Simulation summary

Crystal; Case; Method; Remark; Length of the shortest cobalt–silicon bond [Å]; max. Co-Si bond distance [Å]; Co–Ga bond length to the adsorbate [Å]
bare CoSi2(111), ending in a Si-Co-Si trilayer; "surface Co atom (bonded to 7 Si, and to Ga of the adsorbate; 0.6 Å below the adsorbate-free surface's top heavy atom) beside reacted GaCl3 (split into Cl2Ga (on Co and Si) and Cl (on Co and Si)), coverage 0.91 per nm²"; r²SCAN+rVV10; other products may be lower; 2.27; 2.36; 2.27